Simulation summary

According to HSE06 on r2SCAN+rVV10 geometries, monolayer SnS2 on a polar monolayer of α-In2Se3-type Al2Se3 (1×1 on 1×1 cells, the polar layer strained to fit, the polar layer's dipole towards SnS2, which lies on its fourfold side) (remark: not checked against measurements; rough, as the gap is nearly or fully closed) has a valence band maximum relative to the vacuum above (at 0.17 of the way from Γ to M) of -4.925 eV, a share of the valence band maximum on layer 1 from the bottom of 100 %, a share of the valence band maximum on layer 2 from the bottom of 0.00 %, a conduction band minimum relative to the vacuum above (at M) of -4.938 eV, a share of the conduction band minimum on layer 1 from the bottom of 2 % and a share of the conduction band minimum on layer 2 from the bottom of 98 %. At the RPBE//r2SCAN+rVV10 level, the reaction O-H* + SiBr4 → O-SiBr3* + HBr (first ligand exchange) on hydroxylated α-Al2O3(0001), with 15.3 bridging OH per nm² (1.37 nm² cell) (remark: r2SCAN+rVV10 missed its lab check on barriers) shows an activation barrier (from the adsorbed state) of 1.35 eV, a transition-state energy (relative to the separated reactants) of 1.59 eV and an overall barrier (largest rise from any state to a later one, desorption included) of 1.59 eV. At the GGA-PBEsol level, a F interstitial defect in alpha-Ga₂O₃ (in the q = -1 charge state) shows a distance from F to Ga (the 2 nearest Ga) of 1.89 Å, a stretching force constant between F and Ga (the 2 nearest Ga) of 7.2 eV/Å², a distance from F to O (the 6 nearest O) of 2.28 Å and a stretching force constant between F and O (the 6 nearest O) of 6.4 eV/Å². According to rev-vdW-DF2, N2H4 adsorbed on Ru(10-15) precovered with 1.2 dmbd per nm² (1.69 nm² cell, dmbd: 2,3-dimethylbutadiene) has a net Bader charge on the adsorbate of 0.15 e, a work function change on adsorption of -0.52 eV and a highest harmonic wavenumber of the adsorbate of 3403 cm-1. At the r2SCAN+rVV10 level, the reaction N2H4(g) → NH2* + NH2* (dissociative adsorption; NH2 goes to the In rest atom and NH2 to the In adatom) at an adatom and the nearest rest atom (bare In and bare In) on InN(0001)-(2×2)-In_ad, clean surface (A = 1.30 nm² per surface cell) (remark: this method missed its lab check on barriers; a structure isn't fully relaxed) shows an activation barrier (from the adsorbed state) of 1.06 eV, a transition-state energy (relative to the separated reactants) of -0.85 eV and a reverse barrier of 2.89 eV. At the HSE06 ΔSCF on r2SCAN+rVV10 geometries level, a C atom (bonded to 3 H and N; one of 8 alike) of intact adsorbed Hf(NMe2)4 on F-terminated amorphous HfO₂ (6.7 F nm⁻²) (adsorption density 0.84 nm⁻²) (remark: its lab check passed, but had no case like this; one small patch, and a learned potential made the glass; the surface is metastable, as it has a lower form) shows a core-level C 1s binding energy (from the vacuum level of the adsorbate-free surface, calibrated to one measured line) of 291.59 eV. According to HSE06 on r2SCAN geometries, a Ga atom (bonded to 4 O; 3.21 Å from the defect) at interstitial H (charge +1; as a hydroxyl; nearest metals Ga at 2.4 Å, Ga at 2.5 Å, Ga at 3.2 Å, Ga at 3.2 Å and In at 3.5 Å) in amorphous In-Ga-Zn oxide (In:Ga:Zn = 2:3:1) (remark: such values missed their lab check; a learned potential made the glass; includes a lasting rearrangement of the glass) has a quadrupole coupling C_Q of ⁷¹Ga of 24.7 MHz. According to RPBE//r2SCAN+rVV10, the ligand transfer F* + Ga(NMe2)3 → NMe2* + GaF(NMe2)2, which hands NMe2 to a top Al atom (originally bonded to 5 F) on α-AlF3(01-12) at its fivefold site (1.92 nm² cell) (remark: r2SCAN+rVV10 missed its lab check on barriers; a higher saddle may lie on the way; a lower path may exist; the saddle may be that of another motion) has an activation barrier (from the adsorbed state) of 1.29 eV, a transition-state energy (relative to the separated reactants) of 0.80 eV and a reverse barrier (from the adsorbed products) of -0.07 eV. At the r2SCAN on r2SCAN+rVV10 geometries level, a C atom (bonded to 3 H and N; one of 6 alike) of intact adsorbed ZrCp(NMe2)3 on bare C54-TiSi2(001) (coverage 0.64 per nm²) (remark: the thin slab distorts; the surface is metastable, as it has a lower form; at best metastable, as a reacted form is lower) shows a Bader charge of C (ground state) of 0.29 e, a Bader charge of C (with the core hole, counting its charge) of -0.83 e, an adsorbate's gain of Bader electrons with the core hole (which overstates the charge transfer) of 0.53 and a range of the initial-state C 1s shifts over the like atoms (highest less lowest) of 0.10 eV. At the r²SCAN level, an extra Sn atom in amorphous LaAlO3 (mean over cells' lowest sites) (remark: not checked against measurements; a learned potential made the glass) shows a transition level above valence band (+4/+2) of 1.59 eV, a transition level above valence band (+2/+1) of 2.88 eV and a transition level above valence band (+1/0) of 2.90 eV. According to ωB97M-V//ωB97X-D3(BJ), an intermediate of the gas-phase ligand exchange PtHCl(CO)2 + SiH4 → PtH2(CO)2 + SiH3Cl (singlet, whose only reacting bonds are the old Pt-Cl and the new Pt-H) (remark: not checked against measurements) has an enthalpy at 298 K relative to the separated reactants of -7.7 kJ/mol. At the LAK on r2SCAN geometries level, a Ga atom (bonded to 5 O; 2.46 Å from the defect) at interstitial H (charge +1; as a hydroxyl; nearest metals Ga at 2.3 Å, Ga at 2.5 Å, Ga at 2.5 Å, Ga at 2.7 Å and Zn at 2.8 Å) in a-Ga-Zn-O (cation ratio Ga:Zn = 2:1) (remark: such values missed their lab check; a learned potential made the glass; includes a lasting rearrangement of the glass) shows a quadrupole coupling C_Q of ⁷¹Ga of 14.1 MHz. At the HSE level, a Zr atom (bonded to 7 O at 1.99 to 2.62 Å; 3.3 Å from the defect's centre; 1.5 Å into the orthorhombic Hf0.5Zr0.5O2 from the interface) at an O vacancy with added N (charge +5; 1.0 Å into the amorphous SiO2 from the interface) in a stack of orthorhombic Hf0.5Zr0.5O2(100) on amorphous SiO2 (remark: one small model of the interface; the alloy is an ordered stand-in; includes a wider rearrangement of the stack; atoms move off their sites; the passivant doesn't stay bonded at the defect) shows an intrinsic-atomic-orbital (IAO) charge of Zr (ground state) of 1.63 e. At the DD-RSH-CAM level, a substitutional Li impurity at the Sb site in monoclinic BiSbTe₃ (No. 10) (ordered alloy) shows a distance from the Li atom to its nearest neighbour, Te (charge -2) of 2.90 Å and a displacement of the Li atom from the lattice site (charge -2) of 0.09 Å. According to B3LYP-D4/C-PCM, the first transition state in the aqueous oxidation of the Si-Ge bond of Si(OH)F₂-GeH₃ (a cluster model of SiGe) by H₂O₂ (3 further explicit waters, etchant at 1 mol/L, multistep oxidation; at this point: Si-O forms and H transfer) has a Si-Ge distance (bond to the leaving group) of 2.399 Å, a magnitude of the imaginary frequency of 389 cm-1, a Si-O distance (forming bond) of 1.920 Å and an angle between the forming bond and the bond to the leaving group of 86 degrees. According to rev-vdW-DF2//r2SCAN+rVV10, the reaction AsHC(CH3)3* → AsH* + H* + CH2C(CH3)2(g) (β-hydride elimination; the group's β H atom goes to a surface P atom that is bonded to its site) at two bonded surface atoms (In-AsHC(CH3)3 and P-H) on otherwise bare InP(110) (A = 1.47 nm² per surface cell) (remark: not checked against measurements; a lower path may exist) has an activation barrier of 2.48 eV and a reverse barrier (from the adsorbed products) of 1.08 eV. At the GGA-PBEsol level, in-plane diffusion of N in the Σ3 (111)/[1-10] symmetric tilt GB of BCC W (remark: the same calculation in r2SCAN missed its lab check) shows a migration barrier of the interstitial N (along [1-10]) of 2.48 eV and a migration barrier of the interstitial N (along [11-2]) of 2.48 eV. According to r²SCAN, a Ga atom (bonded to 4 O; 2.71 Å from the defect) at an O vacancy (charge +2; the missing O was bonded to 3 Ga; nearest metals Ga at 1.7 Å, Ga at 2.4 Å, Ga at 2.7 Å, Ga at 2.9 Å and Ga at 3.2 Å) in a-Ga-Zn-O (cation ratio Ga:Zn = 5:1) (remark: such values missed their lab check; a learned potential made the glass) has a quadrupole coupling C_Q of ⁷¹Ga of 18.7 MHz and a field-gradient asymmetry η of 0.44. According to LAK on r2SCAN geometries, a Zn atom (bonded to 4 O; 2.58 Å from the defect) at interstitial H (charge -1; as a hydroxyl; nearest metals Zn at 2.5 Å, Zn at 2.5 Å, Zn at 2.6 Å, Zn at 2.6 Å and Zn at 2.9 Å) in a-Ga-Zn-O (cation ratio Ga:Zn = 1:5) (remark: such values missed their lab check; a learned potential made the glass; it may ionize in a larger cell; metals trap two of the electrons, and in HSE06 such forms are almost never as stable as charge +1; includes a lasting rearrangement of the glass; the sign means little, as η is near 1) has a quadrupole coupling C_Q of ⁶⁷Zn of -21.2 MHz. According to optB88-vdW on rev-vdW-DF2 geometries, an ordered monolayer of the carboxylic acid C19H38O2 (R-COOH → RCOO* + H*, R = octadecyl, H* on a surface anion) on bare (10-10)-oriented GaN surface (remark: not checked against measurements; a small difference, which magnifies errors) has a reaction energy per added molecule (on going from 2.43 to 3.04 per nm², negative if favourable) of -5.9 eV and a reaction energy per added molecule (on going from 3.04 to 4.06 per nm², negative if favourable) of -4.3 eV. According to GGA-PBEsol, the band of the Hf-N stretch of N bonded to two C and Hf (mixed with the rock of CH3 bonded to C; the higher in wavenumber of 2 such; one mode per cell) at the reacting site before the step O-H* + O-Hf(NEtMe)3* → (O)2Hf(NEtMe)2* + HNEtMe (earlier: Hf(NEtMe)4 binds at O-H and loses NEtMe as HNEtMe) on a-SiO₂ terminated by OH at an areal density of 4.1 nm⁻² (in-plane cell area of 1.5 nm²) (remark: not checked against measurements; one small patch, and a learned potential made the glass; rough, from few k-points) has an infrared intensity (per cell, summed over both in-plane directions) of 4.2 km/mol. According to r2SCAN-D4//ωB97X-D3(BJ), the Al(CH₃CH)(C₂H₅)₂ + H₂ abstraction channel of the gas-phase H + Al(C₂H₅)₃ reaction (remark: the same calculation in ωB97M-V missed its lab check on activation energies) has an activation enthalpy at 298 K (from separated reactants, doublet path) of -13.3 kJ/mol. At the harmonic transition-state theory on r2SCAN+rVV10//rev-vdW-DF2 level, the elementary step MoCl₄* → MoCl₃* + Cl* on the Si termination of tetragonal MoSi₂(112) at 5.6 nm⁻² I precoverage (in-plane cell area 1.24 nm²) (remark: the same calculation in rev-vdW-DF2 missed its lab check on clean surfaces' barriers; the surface itself rearranges; the layer rearranges into a higher form than its reference, and a lower one may exist; the barrier may be too high, as the path starts above the reactants' lowest state; the saddle has no imaginary mode on a rigid slab; the search may have missed a lower arrangement of the layer; may be too fast, as any rise to the separated fragments isn't counted) shows a log10 of the forward rate constant in s⁻¹ (200 °C) of 3.7, a log10 of the forward rate constant in s⁻¹ (300 °C) of 5.1 and a log10 of the forward rate constant in s⁻¹ (400 °C) of 6.1. At the harmonic transition-state theory on RPBE//rev-vdW-DF2 level, the reaction ZrHF₃* + H* → ZrF₃* + H₂* on Al-terminated D023-ZrAl₃(110) (remark: the saddle is mainly another motion than the bond's breaking) shows a log10 of the forward rate constant in s⁻¹ (200 °C, per site at unit coverages) of 1.8, a log10 of the forward rate constant in s⁻¹ (300 °C, per site at unit coverages) of 4.2, a log10 of the forward rate constant in s⁻¹ (400 °C, per site at unit coverages) of 5.8 and a log10 of the backward rate constant in s⁻¹ (300 °C, per site at unit coverages) of 6.5.